First-principles data

CdGa18P18S (space group R3, rhombohedral), spin-restricted / r2SCANh / E_form -0.54 eV atom⁻¹